According to GGA-PBEsol, a two-dimensional crystal of NbSSe (remark: without LO-TO splitting) has a top zone-centre optical mode of 372 cm-1.